First-principles data

formula; system; method; remark; solute-to-nearest-Al distance for the Mn solute [Å]; solute-to-nearest-Ru distance for the Mn solute [Å]; net Bader charge of the Mn solute [e]; on-site moment of the Mn solute by Hirshfeld population analysis [Bohr magnetons]; site volume of the Mn solute from Voronoi tessellation [Å3]
Mn-for-Ru substitution at the CSL interface of RuAl(110) and WC-type TaN(0001) (Ta-terminated); most stable site, one solute atom per 1.51 nm², matched at 6:10 surface cells, rotated by 24.7°, TaN strained by 1.6% and -0.5%; DFT (r2SCAN); an idealized interface, with no sites tried inside the TaN; 2.66; 2.81; 0.13; 3.41; 14.1